Calculated properties

Q: What does r2SCAN meta-GGA give for a (11-20) slab of La2GaTe (R-3m) (slab thickness = 4.3 Å) (remark: doubtful)?
A: The density of states N(E) averaged over approximately EF ± 0.2 eV is 0.960 states/eV per atom.